According to DFT-HSE06, Bi3Al5O12 (Ia-3d) has a net moment of 0.00 μB/atom.
At the DFT-r2SCAN level, PdTlSe (#12) shows a net moment of 0.00 μB/atom.
At the DFT-r2SCAN level, PdBa3NaO6 (#167) shows a net moment of 0.09 μB/atom.
According to B3LYP, Au31InS16 (R-3m) has a net moment of 0.00 μB/atom.
At the DFT-r2SCAN level, Zr2CsSb3O12 (#167) shows a net moment of 0.00 μB/atom.
At the DFT-r2SCAN level, Be8CoAl8Si7N24 (P1) shows a net moment of 0.00 μB/atom.
At the r²SCAN+rVV10 level, chalcopyrite cadmium tin diarsenide shows a net moment of 0.00 μB/atom.
According to HSE06+D3, Rb3K3Zn4Sn3Se13 (R3m) has a net moment of 0.00 μB/atom.
According to r²SCAN+rVV10, HfY3Sb5 (#193) has a net moment of 0.00 μB/atom.
According to HSE06+D3, ordered ScIn0.9375Ga0.0625S3 (#1) has a net moment of 0.00 μB/atom.
According to DFT-PBEsol, Heusler InPd2Y has a net moment of 0.00 μB/atom.
According to DFT-r2SCAN, PtHoSi (#62) (remark: 4f moments left out) has a net moment of 0.00 μB/atom.
At the r²SCAN+rVV10 level, InTlSe (#157) shows a net moment of 0.00 μB/atom.
According to r²SCAN+rVV10, NaInSe2O8 (#12) has a net moment of 0.00 μB/atom.
At the r²SCAN+rVV10 level, SnRhYb (#189) shows a net moment of 0.00 μB/atom.
At the r²SCANh level, wurtzite ZnO (P63mc) shows a net moment of 0.00 μB/atom. Experimentally, ZnO (P63mc) has a saturation moment per atom of 0.0045 μB (298 K, defect-induced magnetism, 480 nm thick film, maximum versus thickness; bulk is diamagnetic, SQUID magnetometry).
According to DFT-r2SCAN, LuOs3B2 (P6/mmm) has a net moment of 0.00 μB/atom.
At the DFT-r2SCAN level, spinel Cr2CuTe4 shows a net moment of 0.78 μB/atom. Measurements on Cr2CuTe4 (Fd-3m) find a saturation moment per atom of 0.704 μB (normal spinel).
At the r²SCAN+rVV10 level, Bi2InNa3 (#14) shows a net moment of 0.00 μB/atom.
According to r²SCANh, Cu3BSe4 (I-42m) has a net moment of 0.00 μB/atom.
According to HSEsol, Ti3GeO8 (P2/m) has a net moment of 0.00 μB/atom.
At the DFT-r2SCAN level, D022 vanadium trialuminide shows a net moment of 0.00 μB/atom.
At the DFT-r2SCAN level, GaAu8K4 (#12) shows a net moment of 0.00 μB/atom.
According to r²SCAN+rVV10, CuRh2Se4 (Fd-3m) has a net moment of 0.00 μB/atom.
According to DFT-HSE06, wurtzite magnesium telluride has a net moment of 0.00 μB/atom.
According to r²SCAN+rVV10, ordered CuAlSe1.5S0.5 (#5) has a net moment of 0.00 μB/atom.
At the DFT-r2SCAN level, InPdCa (#189) shows a net moment of 0.00 μB/atom.
At the DFT-r2SCAN level, Sr2P2S6 (#14) shows a net moment of 0.00 μB/atom.
At the DFT-HSE06 level, TiMgN2 (#166) shows a net moment of 0.00 μB/atom.
At the r²SCAN+rVV10 level, MgSbF5 (#14) shows a net moment of 0.00 μB/atom.
According to DFT-r2SCAN, Ti2CuN (Cmcm) has a net moment of 0.00 μB/atom.
According to DFT-r2SCAN, Ba2MgO3 (Immm) has a net moment of 0.00 μB/atom.